Calculated properties

When the band of the antisymmetric N-C stretch of CH3 bonded to N (mixed with the rock of CH3 bonded to N; the lower in wavenumber of 2 such; one mode per cell) at the reacting site after the step O-SiMe3* + ZrCp(NMe2)3 → O-Zr(C5H5)(NMe2)2* + SiMe3(NMe2) (earlier: SiMe3(NMe2) binds at O-H and loses NMe2 as HNMe2) on α-cristobalite SiO2(101) with 4.9 single silanols per nm² (1.6 nm² cell) is calculated with r2SCAN+rVV10 (remark: such values missed their lab check in r2SCAN+rVV10; the product may have lower forms), the harmonic wavenumber is 1133 cm-1.